{"formula": "ZrFeNi4", "sg": "F-43m, #216", "xc": "SOGGA", "near-Fermi-level density of states (DOS, window half-width ≈ 0.4 eV) [states/eV per atom]": 1.163, "spin polarisation in the vicinity of the Fermi level [%]": -58.22, "largest atomic spin magnetic moment [μB]": 2.827}
{"formula": "TiMn2", "sg": "Fd-3m", "case": "neutral He interstitial, 24-atom cell", "xc": "PBEsol", "near-Fermi-level density of states (DOS, window half-width ≈ 0.4 eV) [states/eV per atom]": 1.303, "cell spin magnetic moment [μB]": 0.000, "largest atomic spin magnetic moment [μB]": 0.000}
{"formula": "In4AlP4Sb(11-20) surface", "sg": "Cm, #8", "case": "4.2 Å film", "xc": "HSE06", "computed bandgap [eV]": 2.39}
{"formula": "CdHg3ZnSe5", "sg": "Imm2", "xc": "r2SCAN", "mean atomic volume [A^3/atom]": 27.9}
{"formula": "BaPt2Cu3", "sg": "P6/mmm, #191", "xc": "PBEsol", "mean atomic volume [A^3/atom]": 17.3}
{"formula": "Ca5Zn4Ge", "sg": "P4/mmm", "case": "(110) surface, 10.1 Å film", "xc": "BEEF-vdW", "work function φ [eV]": 3.31}
{"formula": "Hf2Pt2Se3Te5", "sg": "Cm, #8", "case": "substitutional antimony on the tellurium site (Sb_Te) (site 4 of 5), 20% Sb", "xc": "r²SCAN+rVV10", "unit-cell edge length a [Å]": 24.63, "unit-cell parameter b [Å]": 3.853, "c-axis length [Å]": 6.740, "doped-site bond distance d_avg, averaged over the 3 nearest neighbours [Å]": 2.920, "change in average atomic volume [%]": -3.302}
{"formula": "ScCu4P2", "sg": "P42/mnm, #136", "xc": "LDA", "near-Fermi-level density of states (DOS, window half-width ≈ 0.4 eV) [states/eV per atom]": 0.262}
{"formula": "TaNiSi(10-10) surface", "sg": "P-62m, #189", "case": "10.6 Å film", "xc": "PBEsol", "work function φ [eV]": 4.01}
{"formula": "LiBa4B3N6", "sg": "Im-3m, #229", "xc": "HSE06", "electron effective mass m* [m_e]": 0.38}
{"formula": "TiGa6", "sg": "P63/mmc", "case": "Nb substituting for Ti, 1 in 6", "xc": "LDA", "remark": "doubtful: it includes the strain energy of another functional's geometry", "energy of substitution [eV]": 0.60}
{"formula": "Ba2Pt6GaAs", "sg": "R-3m", "case": "neutral Ga interstitial, 30-atom cell, from the pure elements", "xc": "PET-MAD-S 1.6 (machine-learned potential)", "ΔEf [eV]": 0.52}
{"formula": "Ca4OCl6", "sg": "P63mc, #186", "case": "substitutional fluorine on the oxygen site (F_O), 1 in 4", "xc": "r²SCAN+D3(BJ)", "energy of substitution [eV]": 2.06}
{"formula": "Nb3Mo", "sg": "Fm-3m, #225", "case": "neutral molybdenum monovacancy (V_Mo), 32-atom cell, Mo-rich", "xc": "optB86b-vdW", "remark": "doubtful: it includes the strain energy of another functional's geometry", "ΔEf [eV]": 3.54}
{"formula": "ScZr5N6", "sg": "C2/m", "case": "(010) surface, 14.5 Å film", "xc": "r2SCAN", "average distance from each atom to its closest neighbor [Å]": 2.224, "geometric slab thickness excluding atomic radii [Å]": 12.73, "separation of the closest pair of atoms [Å]": 2.150}
{"formula": "MgPtPd4(100) surface", "sg": "Cmmm, #65", "case": "7.8 Å film", "xc": "PBEsol", "surface energy γ [J m⁻²]": 1.86}
{"formula": "Co2Ni7(11-20) surface", "sg": "P-31m, #162", "case": "4.2 Å film", "xc": "LDA", "work function φ [eV]": 4.90}
{"formula": "Nb5WMn4", "sg": "P4/mmm", "case": "(110) surface, 8.7 Å film", "xc": "r2SCAN", "remark": "doubtful", "surface energy γ [J m⁻²]": 2.27}
{"formula": "BaPt4In6", "sg": "I-42m, #121", "xc": "HSE06", "remark": "doubtful: it includes the strain energy of another functional's geometry", "E_form [eV per atom]": -0.72}
{"formula": "Nb2AlC MAX phase", "sg": "P63/mmc", "case": "Ru substituting for Al, 1 in 8", "xc": "HSE06", "remark": "doubtful: it includes the strain energy of another functional's geometry", "energy of substitution [eV]": 1.59}
{"formula": "Pd9Cu2Zn", "sg": "P4/mmm, #123", "xc": "SOGGA", "near-Fermi-level density of states (DOS, window half-width ≈ 0.4 eV) [states/eV per atom]": 0.938}
{"formula": "TaPtNiCu(100) surface", "sg": "I-4m2, #119", "case": "3.8 Å film", "xc": "r2SCAN", "average distance from each atom to its closest neighbor [Å]": 2.499, "geometric slab thickness excluding atomic radii [Å]": 2.401, "separation of the closest pair of atoms [Å]": 2.431}
{"formula": "Cu2CrS4", "sg": "P-42m", "xc": "r²SCAN+rVV10", "E_form [eV per atom]": -0.49}
{"formula": "Cd5ZnS2Se4", "sg": "Cm, #8", "case": "neutral sulfur monovacancy (V_S) (site 1 of 2), 36-atom cell", "xc": "r2SCAN", "mean outward relaxation of the nearest neighbours around the defect [Å]": -0.224, "greatest distance moved by any host atom [Å]": 0.748}